crystal & space group & system & functional & remark & result \\
\hline
(001) CuCl2 & - & reaction Cu* + Cl* + H2O(g) → Cu(OH)* + HCl(g) at a top Cu atom (originally bonded to 4 Cl), 1.67 nm² cell & HSE06-D3(BJ)//r²SCAN+rVV10 & not checked against measurements; a lower magnetic state may exist & reaction energy of the ligand's uptake 0.56 eV \\
parallel bilayer of CdI2-type PbCl2 sliding from AbC AbC to AbC BcA stacking & - & sites lettered from the bottom, anions in capitals & r²SCAN+rVV10 & - & lattice parameter fixed to that of the isolated monolayer 4.302 Å \\
CH3CH2OH* → CH3CHOH* + H* on Ru(0001) precovered with 1.3 dmbd nm⁻² & - & 1.59 nm² cell, dmbd: 2,3-dimethylbutadiene & RPBE//rev-vdW-DF2 & any barrier to entering the layer is left out & TS energy vs. gas-phase reactant 1.03 eV \\
clean GaP(110) surface & - & etch step *GaBr2 + Br2(g) → *GaBr2-Br + Br (on 1 P), where Br is shared with Ga (Br2 splitting its Br-Br bond; once the site has reacted with 2 Br2), 1.25 nm² cell & HSE06-D3(BJ)//r²SCAN+rVV10 & its k-points omit Γ, so the gap may be too wide & computed band gap of the thin slab before the reaction step, including surface states 2.22 eV; highest occupied level of the slab relative to the vacuum level before reaction -6.51 eV; lowest unoccupied level of the slab relative to the vacuum level before reaction -4.28 eV; computed electronic gap of the thin slab model with surface-bound products, counting surface states 2.32 eV \\
the aqueous equilibrium [TiO(H2O)5]²⁺ + C6H5NO2 ⇌ [TiO(C6H5NO2)(H2O)4]²⁺ + H2O & - & ligand, in any protonation state: picolinate & PBE0-D3(BJ)/SMD//B3LYP-D4 with no outer waters & not checked against measurements, and ωB97M-V/SMD's mean absolute error on binding constants is 9.3 log units & logarithmic equilibrium constant log K at 25 °C 4.7 \\
platinum & Fm-3m & isolated 0.68 nm thick (111) slab, 3 atomic layers, with 7.5 Cl atoms/nm² adsorbed in an ordered layer on the top face, 300 K, current along [10-1] & r²SCAN on rescaled PBEsol geometries & not checked against measurements; the adsorbed atoms are so close that they probably repel and overlap & width-normalized ballistic conductance at ΔE_F = -0.2 eV 12.8 G₀/nm; width-normalized ballistic conductance at ΔE_F = -0.1 eV 12.6 G₀/nm; width-normalized ballistic conductance at ΔE_F = +0.1 eV 12.0 G₀/nm; width-normalized ballistic conductance at ΔE_F = +0.2 eV 11.0 G₀/nm \\
bare GaN(10-10) & - & surface Ga atom (bonded to 3 N, and to W of the adsorbate; level with the adsorbate-free surface's top heavy atom) beside intact adsorbed W(CO)6, coverage 1.01 per nm² & r²SCAN ΔSCF on r²SCAN+rVV10 geometries & its lab check passed, but had no case like this; at best metastable, as a reacted form is lower & ΔBE(Ga 2p3/2) vs. the substrate peak 0.96 eV; Ga 2p3/2 core-level shift excluding final-state screening, relative to the same line of the substrate 1.18 eV; final-state contribution to the Ga 2p3/2 core-level shift relative to the substrate peak -0.22 eV \\
amorphous phase of Zr2Al2O7 & - & reaction Zr-O + NH3 → Zr-NH2 + H-O of one molecule with one Zr-O bond, at one 2.02 Å bond picked as typical, with the attacked Zr bonded to 7 O, and the leaving O to 1 Al and 2 Zr at angles of 106° and 121° to the bond & PBE0-D3(BJ) on r²SCAN+rVV10 geometries & a learned potential made the glass; the attacked bond doesn't fully break & computed HOMO–LUMO gap of the transition-state cell at Γ 5.94 eV; computed band gap E_g of the simulation cell (Γ point, product) 6.00 eV \\
the aqueous cleavage of the Ti-N bond of Ti(NH2)3-NHTi(NH2)3 (a cluster model of a nitrogen-rich nitride of Ti) by H3PO4 & - & 3 further explicit waters, etchant at 1 mol/L, a path on which the metal first binds the new group & ωB97M-V/SMD//B3LYP-D4 & this method missed its lab check; includes the metal's uptake of water; the metal may hold too few waters; forms with a further bridge, which can be much lower, were left out & Gibbs free energy of association of the separated reactants into the reactant complex at 25 °C -454.9 kJ mol⁻¹; first transition-state free energy referenced to the reactants at infinite separation (titanium–oxygen bond formation, 25 °C) -447.8 kJ mol⁻¹; Gibbs energy with respect to the infinitely separated reactants of the intermediate with the bond intact and a new group other than water coordinated to the metal at 25 °C -516.8 kJ mol⁻¹; free-energy barrier height of TS2 vs. free reactants (Ti–O made, Ti–N broken), 25 °C -460.2 kJ mol⁻¹ \\
[Ce(H2O)8]³⁺(aq) + C4H5NO4²⁻(aq) ⇌ [Ce(C4H5NO4)(H2O)6]⁺(aq) + 2 H2O & - & ligand, in any protonation state: L-aspartate & r²SCAN-D4/SMD//B3LYP-D4 with no outer waters & the same calculation in ωB97M-V/SMD missed its lab check; the method's mean absolute error on like measurements is 10.1 log units; Ce's f orbital was held fixed, which can move it by several kJ/mol & base-10 logarithm of the binding constant K at 25 °C 17.3 \\
Si0.5Ge0.5(100)-(2×1), with one H on each dimer atom & - & etch step (*Ge)2(*SiH)Ge• + F2(g) → (*Ge)2(*SiH)GeF + F(g) (the dangling bond taking F from F2), 1.22 nm² cell & rev-vdW-DF2//r²SCAN+rVV10 & not checked against measurements; one random arrangement of the alloy; other bonds change too & energy of the separated products relative to the separated reactants -2.71 eV; reaction energy from separated reactants to adsorbed products -6.61 eV; E_des of the gaseous product 3.90 eV \\
amorphous phase of Y2Si2O7 & - & one N2 molecule, at one cell's bottleneck, in a ring of 2 Y, 3 Si and 5 O atoms, centred 1.71 Å from the nearest atom of the undisturbed glass, closest contact N to O 2.18 Å & r²SCAN+rVV10 & a learned potential made the glass & hop distance over the barrier 4.4 Å; net displacement of the most displaced host atom in the barrier-crossing event 0.6 Å; activation energy for that single hop out of the shallower well (coarser computational settings) 1.28 eV; ΔE‡ for that one hop from the deeper to the shallower site (coarser settings) 1.78 eV \\